Simulation summary

With rev-vdW-DF2, we obtain for the reaction Zr(N(CH3)2)2(Cp)* → Zr(N(CH3)2)(Cp)* + N(CH3)2* on Si-terminated ZrSi2(021) (axes c < a < b) (remark: the barrier may be far too high, as the path may not begin at the reactant's lowest pose) a Zr-N distance in the transition state (breaking bond) of 2.90 Å, a magnitude of the transition state's imaginary frequency (rigid slab) of 55 cm-1, a net Bader charge on the adsorbate in the transition state of -0.34 e and a zero-point correction to the forward barrier of 0.00 eV.